Calculated properties

When the etch step (*O)3Si(OH) + HF(g) + H2O(g) → (*O)3SiF + H2O(g) + H2O(g) (HF replacing OH, with H2O as the proton's relay) on trimethylsilylated amorphous SiO2 (2.1 OSi(CH3)3 nm⁻², 2.1 OH nm⁻²) (four-coordinate Si site, Si-O = 1.60/1.61/1.62/1.65 Å in the initial state, 1.62 Å bond dissociates, 1.45 nm² periodic cell) is calculated with r2SCAN+rVV10 (remark: one patch of a glass that a learned potential made; one site of one small amorphous model), the outward dipole difference per cell, μ_final − μ_initial, between the surfaces after and before the step, with any gaseous product desorbed is 0.16 e Å.